DFT results

ωB97M-V/SMD//B3LYP-D4 gives the first intermediate in the aqueous cleavage of the Si-O bond of Si(CH2CH2CF3)(OH)2-OSiH3 (a cluster model of a low-k film or a silane's monolayer) by HF (3 further explicit waters, etchant at 1 mol/L, associative path; at this point: adduct) a Si-O Wiberg bond order (bond to the leaving group) of 0.47, an intrinsic atomic orbital charge on the central Si of 1.82 e, an intrinsic atomic orbital charge on the leaving O of -0.99 e and a Si-F Wiberg bond order (new bond) of 0.46.
r²SCAN ΔSCF on HSE06 geometries predicts that an N atom (bonded to 1 Ge at 1.92 Å and 3 Ga at 1.96 to 2.02 Å; bonded to the added Ge; 1.5 Å into the GaN from the interface at the Ga face (0001) of GaN) at a Ga dangling bond (backed by three N) with Ge in place of the Ga (charge +1; spin moment 1 μB; 0.9 Å into the GaN from the interface at the Ga face (0001) of GaN) in a stack of Al2SiO5 layer on the (0001) surface of GaN (remark: atoms' shifts narrowly missed their lab check; one small model of the interface; the mean of any spin-split line) has a core-level N 1s binding-energy shift (relative to the mean line inside the GaN without the defect) of 1.01 eV.
r²SCAN predicts that a Zn atom (bonded to 3 O; to 4 O without the defect; 2.02 Å from the defect) at an O vacancy (charge 0; the missing O was bonded to 4 Zn; nearest metals Zn at 1.6 Å, Zn at 1.7 Å, Zn at 1.7 Å, Zn at 2.0 Å and Zn at 3.1 Å) in amorphous Ga-Zn oxide (Ga:Zn = 1:5) (remark: not checked against measurements; a learned potential made the glass; with the core hole its sign may differ) has an initial-state Zn 1s binding-energy shift (relative to its element's mean in the defect-free film) of 0.58 eV and an initial-state Zn 1s binding-energy shift (relative to the same atom without the defect) of 0.86 eV.
ωB97M-V/SMD//B3LYP-D4 predicts that the aqueous cleavage of the Si-Ge bond of Si(OH)2F-GeH3 (a cluster model of SiGe) by OH⁻ (3 further explicit waters, etchant at 1 mol/L, associative path) (remark: this method missed its lab check; ωB97M-V's barriers for Ge and SiGe are far above those from measured etch rates) has a gas-phase electronic part of the Gibbs energy barrier at 25 °C of 51.1 kJ/mol, a continuum solvation part of the Gibbs energy barrier at 25 °C of 3.7 kJ/mol, a zero-point part of the Gibbs energy barrier at 25 °C of -6.7 kJ/mol, a thermal enthalpy part of the Gibbs energy barrier at 25 °C of -3.2 kJ/mol and an entropic (-TΔS) part of the Gibbs energy barrier at 25 °C of 6.4 kJ/mol.
r²SCAN predicts that an O atom (bonded to 4 In at 2.09 to 2.30 Å) (the higher in coupling of 2 such) in amorphous In-Ga-Zn-O (In:Ga:Zn = 10:1:1) (defect-free, melt-quenched sample 6) (remark: such values missed their lab check; a learned potential made the glass) has a quadrupole coupling C_Q of ¹⁷O of 2.91 MHz and a field-gradient asymmetry η of 0.21.
r²SCAN gives B_i near the SiO2/Si(001) interface in model 2 (0.6 Å into the Si from interface 1, bonded to 2 O + 1 Si at charge +1, bonded to 2 O + 1 Si at charge -1) (remark: one site in one model; includes a wider rearrangement of the stack; not converged with the cell's size; the same calculation in HSE06 missed its lab check) an effective correlation energy U (charge 0) of 0.80 eV.
optB88-vdW//rev-vdW-DF2 gives NH2NH adsorbed on Rh(111) precovered with 1.9 (Cp) per nm² (1.57 nm² cell) (remark: the same calculation in rev-vdW-DF2 missed its lab check on clean surfaces) a formation energy (against NH3(g) and H2(g)) of 0.78 eV.
RPBE//rev-vdW-DF2 gives the reaction Ru(tmm)(CO)3* + O* → Ru(CO)3* + CH2C(CH2)CH2O* on Ru(10-11) (tmm: trimethylenemethane) (remark: only an estimate, as no saddle converged) an activation barrier from the separately adsorbed reactants of 1.84 eV.